Simulation summary

formula; case; method; remark; ΔBE(Al 2p3/2) vs. the substrate peak [eV]
AlN(0001) with 3/4 ML of F (1 ML = one per top-layer Al atom); "surface Al atom (bonded to 3 N, and to S of the adsorbate; 1.8 Å below the adsorbate-free surface's top heavy atom) beside intact adsorbed EtSH, coverage 1.00 × 10¹⁴ cm⁻²"; HSE06 ΔSCF on r2SCAN+rVV10 geometries; "its lab check passed, but had no case like this; the slab has an unscreened polarization field; the slab's own field lowers the top's lines by roughly 0.55 eV against the substrate's; a bond of the surface opens"; 0.05